Compound  Case  Functional  Remark  Highest-frequency Γ mode without LO–TO splitting [cm^-1]
A15 trivanadium silicide  (111) in-plane biaxial strain of -0.5%  PBEsol  without LO-TO splitting  360